First-principles data

Task: estimate the MACE-MPA-0 (machine-learned potential) result for monoclinic ordered Ta$_{0.2}$Nb$_{0.8}$C (C2/m).
Answer: formation energy -0.57 eV/atom

Task: estimate the rSCAN result for cubic Ta$_{3}$TiSi$_{4}$ (Pm-3m).
Answer: volume 16.8 Å³/atom

Task: estimate the PBE result for h-BN (P6$_{3}$/mmc) (+2.4% [11-20] uniaxial strain, lateral dimensions fixed).
Answer: calculated band gap 3.31 eV
When unstrained BN (hexagonal, P63/mmc) is measured, the band gap is 6.4 eV (approximate).

Q: What does MACE-MPA-0 (machine-learned potential) give for tetragonal Ba$_{2}$PbSn$_{3}$O$_{9}$ (P4/mmm) (ε_[100] = +3%, uniaxial)?
A: The volume is 14.7 Å³/atom.

Q: What does AM05 give for SnGeO4 (Cmmm) (+1.5% uniaxial strain along [100])?
A: The volume is 11.2 Å³/atom.

Task: estimate the PBEsol result for LaScP (I4/mmm) (remark: without LO-TO splitting).
Answer: highest zone-center phonon 273 cm-1

Task: estimate the SevenNet-l3i5 (machine-learned potential) result for BiRuO3 (R3c) (+4.5% shear strain between [0001] and [1-100]).
Answer: energy relative to the unstrained cell 4.461 meV/atom and shear stress 2.470 GPa

Q: What does r2SCAN give for ScAlO3 (R3c) (remark: doubtful)?
A: The electron effective mass is 3.04 m_e.

Task: estimate the PBE result for KLaZr2O6 (Amm2).
Answer: formation energy -3.18 eV/atom

Task: estimate the SevenNet-l3i5 (machine-learned potential) result for rhombohedral MoTaCSi (R3m).
Answer: elastic constant C44 83.77 GPa, Poisson's ratio (Hill average) 0.342, longitudinal speed of sound in a polycrystal 5.390 km/s, transverse speed of sound in a polycrystal 2.642 km/s and elastic Debye temperature 370.9 K

Q: What does PET-OMAD-S (machine-learned potential) give for GaAlO3 (R32) (remark: without LO-TO splitting)?
A: The highest zone-center phonon is 693 cm-1.

Task: estimate the PBE result for trigonal ordered CuIn$_{0.5}$Al$_{0.5}$O$_{2}$ (P-3m1).
Answer: electron effective mass 0.53 m_e

Q: What does PBE give for monoclinic Sc$_{5}$InN$_{6}$ (C2/m) (-0.5% biaxial strain parallel to (001))?
A: The volume is 11.7 Å³/atom.

Q: What does PBE give for orthorhombic TiW (Cmmm) (ε_[001] = +1.2%, uniaxial) (remark: without LO-TO splitting)?
A: The highest zone-center phonon is 228 cm-1.

Q: What does PBEsol give for a two-dimensional (2D) nanosheet of TaSe$_{2}$ (uniaxial strain of +1% in the sheet plane, transverse to the shortest primitive vector) (remark: without LO-TO splitting)?
A: The highest zone-center phonon is 258 cm-1.

Task: estimate the MACE-MPA-0 (machine-learned potential) result for GeZnO2 (R-3m).
Answer: volume 11.9 Å³/atom